Computed values

Calculations on pyrochlore La2Hf2O7 (Fd-3m) with r²SCAN yield a density ρ of 7.95 g cm⁻³, a decomposition energy (negative if stable) of -69 meV atom⁻¹ and a cohesive energy (E_coh) of 7.54 eV atom⁻¹. In the lab, it shows a density of 7.84 g/cm³ (pyrochlore). Calculations on Mn4Po3Se (102) (I-42m, no. 121) (spin-restricted) with r²SCAN yield an ionization potential (IP) of 5.43 eV. Calculations on CaMgBiI (P3m1) with r2SCAN+rVV10 yield a bulk elastic modulus of 32 GPa. With HSE06, we obtain for Ca2Mg2Ta2O9 (P-3c1, no. 165) a ΔEf of -2.96 eV atom⁻¹. With r2SCAN+rVV10, we obtain for Ni2Pd4AgAu3 (C2/m, no. 12) (remark: the magnetic order is undecided) a total magnetic moment per atom of 0.29 μB per atom. With r2SCAN+rVV10, we obtain for Zn2As2O7 (P-3, no. 147) a total magnetic moment per atom of 0.00 μB per atom. Calculations on TiGe3O8 (C2, no. 5) with HSE06 yield a calculated energy band gap of 5.91 eV. Calculations on Zr8Si9Te8 (P-4m2, no. 115) with r2SCAN+rVV10 yield a volume of 23.4 Å³ per atom.